[DFT (PBEsol)] OH-terminated α-cristobalite SiO2(101) with 4.9 single Si-OH groups per nm², band of the torsion of OH bonded to Si (mixed with the bend of MoH bonded to two N and O; the 2nd highest in wavenumber of 3 such; one mode per cell) at the reacting site after the step O-Mo(NMe2)3* → O-MoH(NMe2)2* + MeN=CH2 (earlier: Mo(NMe2)4 binds at O-H and loses NMe2 as HNMe2), in-plane cell area of 1.6 nm² (remark: not checked against measurements; the product may have lower forms; rough, from few k-points): IR intensity per cell summed over both in-plane directions = 17 km/mol